Calculated properties

When ordered Cs0.5Na0.5InSi (P4mm) is calculated with PBEsol, the computed band gap is 0.0 eV. We ran r2SCAN on scandium oxide (P63/mmc) and found that its computed band gap is 3.6 eV. Measurements on Sc2O3 (Ia-3) find a band gap of 5.7 eV. When chalcopyrite cadmium germanium arsenide (+2.4% shear deformation between [001] and [110]) is calculated with r2SCAN (remark: doubtful: the gap is so narrow that the bands may be crossed or inverted), the computed band gap is 0.1 eV. In the lab, unstrained CdGeAs2 (chalcopyrite, I-42d) shows a band gap of 0.55 eV. When ordered Ga0.25Al0.75P0.25As0.75 (Cm) is calculated with r2SCANh, the computed band gap is 2.2 eV. We ran SOGGA on AsNbP (C2/m) and found that its computed band gap is 0.0 eV. We ran LDA on ordered GaTe0.25S0.75 (P3m1) (biaxially strained by -2.25% in the (0001) plane, cell otherwise fixed) (remark: doubtful: the gap is so narrow that the bands may be crossed or inverted) and found that its computed band gap is 0.0 eV. We ran r2SCAN on MgZn2WAs4 (I-42m) and found that its computed band gap is 0.0 eV. When BaAg4La (F-43m) is calculated with HSE12, the computed band gap is 0.0 eV. When H4La4S2SeTe (C2/m) (-1.5% (010) biaxial strain) is calculated with DSH+SOC, the computed band gap is 2.8 eV. We ran HSE06+D3(BJ) on S5SeZr3 (Cm) (same cell size and shape as Sn3S5Se) and found that its computed band gap is 1.3 eV. When BiCsF6Rb2 (R3) is calculated with HSE06, the computed band gap is 6.2 eV. We ran AM05 on NSc2SnTi (P4/mmm) and found that its computed band gap is 0.0 eV. We ran PBEsol on IrNiVW (Pmmm) and found that its computed band gap is 0.0 eV. We ran HSE06 on BrFr2I3InTl (Pm) and found that its computed band gap is 2.9 eV. When ordered Mg0.2Zn0.8Se0.6Te0.4 (R3m) is calculated with HSE06, the computed band gap is 1.6 eV. When Ag2HfLiNaS4 (P-42m) (biaxially strained by +2% in the (001) plane, cell otherwise fixed) is calculated with LDA, the computed band gap is 1.5 eV. We ran HSE06 on ordered Ga0.2Al0.8P0.4As0.6 (Imm2) and found that its computed band gap is 2.1 eV. We ran TPSSh on HfLiNO (Pmmn) and found that its computed band gap is 2.8 eV. We ran DSH on AsO5Ta (P4/nmm) (uniaxial [110] strain of -1.2%) and found that its computed band gap is 6.9 eV. We ran PBEsol0 on BiSbSeTe2 (P2/m) and found that its computed band gap is 1.0 eV. When VNi2Zn (P4/mmm) (on the lattice of VRu2Zn) is calculated with HSE06, the computed band gap is 0.0 eV. We ran PBEsol on H6Mg2Sr (P-31m) (-1.5% (11-20) biaxial strain) and found that its computed band gap is 2.7 eV. We ran SCAN on zinc-blende indium bismuthide and found that its computed band gap is 0.0 eV. When L12 Pt3Ag (Pm-3m) (+0.8% biaxial strain in the (001) plane) is calculated with HSE06, the computed band gap is 0.0 eV.